Calculations on ordered K0.4Na0.6H [#12] with DFT (PBEsol) yield a transverse speed of sound in a polycrystal of 3.074 km/s and an elastic Debye temperature of 392.5 K.
With rVV10, we obtain for ordered In0.5Ga0.5As0.5P0.25Sb0.25 [#35] (remark: doubtful: it includes the strain energy of another functional's geometry) an energy of mixing from In2Ga2P3Sb and In2Ga2As3Sb in the Cmm2 structure of 3.544 meV/atom.
With DFT (PBEsol), we obtain for As1 Ga2 In1 P2 [#119] an energy of formation of -0.29 eV per atom.
With DFT (r2SCAN), we obtain for Cd1 Cl6 K1 Sb1 [#149] (-3% biaxial strain in the (0001) plane, other dimensions held) a calculated smallest direct gap of 3.698 eV.
Calculations on BiGaO3 [Pcca] (+2.4% uniaxial strain along [001], other dimensions held) with DFT (PBEsol) yield a mean electronic relative permittivity of 5.267 and a long-wavelength refractive index (mean over directions) of 2.295.
Calculations on intermetallic ScNb2Mn3 [#123] (at 4 GPa) with DFT (r2SCAN) (remark: doubtful: the cells may be in different spin or electronic states, so their differences needn't come from the stated change) yield a net moment of 1.01 μB per atom.
With DFT (LDA), we obtain for Ag2CdSnS4 [I-42m] (remark: without LO-TO splitting) a top optical phonon of 330 cm⁻¹.
Calculations on Cd1 O5 Si1 Sn1 [#15] with MACE-MPA-0 (machine-learned potential) yield an energy of formation of -2.10 eV per atom.
Calculations on ordered Mg0.5Hg0.25Zn0.25Te [#25] with hybrid DFT (HSE06) yield a calculated smallest direct gap of 1.797 eV.
Calculations on lithium rubidium sulfate (RbLiSO4) [#216] (on the lattice of CsLiSO4) with SCAN0 yield a calculated band gap of 7.66 eV.
Calculations on HfCuNi [I4mm] (on the lattice of HfPdNi) with hybrid DFT (HSE06) yield a calculated band gap of 0.00 eV.
Calculations on WTiSiGe3 [C2] with rev-vdW-DF2 yield a density of states within about 0.2 eV of the Fermi level of 0.376 states/eV per atom.
With DFT (r2SCAN), we obtain for SrSnO3 [Cmcm] (-0.8% uniaxial strain along [100]) a static permittivity of 11.6. When unstrained SrSnO3 (perovskite, Pnma) is measured, the static permittivity is 18 (ceramic, 293 K, at 1 MHz).
Calculations on intermetallic VFeCoGa [#216] (+1.6% biaxial strain in the (001) plane) with PBEsol+DMFT yield a largest lasting moment of a d shell in the paramagnet of 0.579 μB, a largest instantaneous moment of a d shell of 1.802 μB and a mass enhancement of the quasiparticles of 1.825.
With BEEF-vdW, we obtain for the barium calcium bismuth fluoride BaCaBiF [#129] a shear modulus (Hill average) of 13.59 GPa, a Young's modulus (Hill average) of 34.96 GPa, an elastic constant C11 of 49.43 GPa, an elastic constant C12 of 16.87 GPa and an elastic constant C13 of 20.07 GPa.
Calculations on BeMg3Se4 [I-42m] with hybrid DFT (HSE06) yield an energy of formation of -1.26 eV per atom.
With DFT (r2SCAN), we obtain for the hafnium molybdenum germanide HfMoGe [#62] (+1% uniaxial strain along [010]) a lowest optical phonon at the zone centre (negative if imaginary) of 85.98 cm⁻¹.
With DFT (r2SCAN), we obtain for indium nitride (InN) [#216] (-3% biaxial strain in the (110) plane) a density of 7.092 g/cm³, a mean distance to the nearest neighbour of 2.135 Å, a shortest distance from In to its first shell of neighbours of 2.135 Å, a longest distance from In to its first shell of neighbours of 2.149 Å and a strain normal to the (110) plane of 2.644 %. Experiment gives unstrained InN (cubic, F-43m) a density of 6.97 g/cm³ (X-ray).
With HSEsol, we obtain for KNa4CuO2Se [P4/mmm] (+3% uniaxial strain along [001], other dimensions held) a calculated smallest direct gap of 2.684 eV.
Calculations on Al3P2As [P3m1] (+2.25% biaxial strain in the (0001) plane) with DFT (PBEsol) yield a calculated smallest direct gap of 2.018 eV.
With PET-OMAD-S (machine-learned potential), we obtain for BaLaAu2Zn2 [P-3m1] a volume of 24.7 Å³ per atom.
Calculations on intermetallic Ba2PdCuAl6 [#166] with HISS yield a density of states within about 0.2 eV of the Fermi level of 0.218 states/eV per atom.
With hybrid DFT (HSE06), we obtain for the sodium hafnium sulfide NaHfS2 [#166] an elastic constant C13 of 35.10 GPa, an elastic constant C33 of 101.0 GPa, an elastic constant C44 of 37.44 GPa, a Poisson's ratio (Hill average) of 0.239, a longitudinal speed of sound in a polycrystal of 4.629 km/s and a transverse speed of sound in a polycrystal of 2.709 km/s.
Calculations on mercury selenide (HgSe) [#154] (-2.25% uniaxial strain along [1-100]) with hybrid DFT (HSE06) (remark: doubtful: two programs disagree under PBEsol) yield a mean distance to the nearest neighbour of 2.487 Å, a shortest distance from Se to its first shell of neighbours of 2.486 Å and a longest distance from Se to its first shell of neighbours of 2.492 Å.
Calculations on LuPd2Ag [P4/mmm] with DFT (PBEsol) yield a volume of 16.8 Å³ per atom.
With DFT (PBEsol), we obtain for Al4AsSbBi2 [P2/m] (at 1 GPa) a lattice constant a of 6.772 Å, a lattice constant b of 3.876 Å, a lattice constant c of 7.249 Å, a density of 6.620 g/cm³, a mean distance to the nearest neighbour of 2.743 Å and a shortest distance from Al to its first shell of neighbours of 2.649 Å.
Calculations on TaGeP [P4/nmm] with N12 yield a volume of 15.1 Å³ per atom.
Calculations on potassium metagallate (KGaO2) [#194] with AM05 yield a mean electron mass of 0.33 electron masses.
With r²SCAN+SOC, we obtain for HfTiTa6Si4 [Amm2] a calculated band gap of 0.00 eV.
Calculations on the vanadium hafnium tantalum carbide VHfTaC3 [#44] with AM05 yield a volume of 10.7 Å³ per atom.
Calculations on SrAg2SiSTe3 [Cm] with DFT (r2SCAN) (remark: doubtful: two programs disagree under PBEsol) yield a mean electron mass of 0.52 electron masses.
Calculations on intermetallic Lu2RhNi3 [#166] with r²SCAN+rVV10 yield an energy of formation of -0.58 eV per atom.